Calculated properties

r2SCAN-D4//ωB97X-D3(BJ) predicts that the dissociative (e,2e) reaction of gas-phase MoH(CO) leading to neutral Mo(CO) and the H⁺ ion (remark: not checked against measurements) has a minimum energy thermochemically required for the reaction at 0 K of 16.30 eV.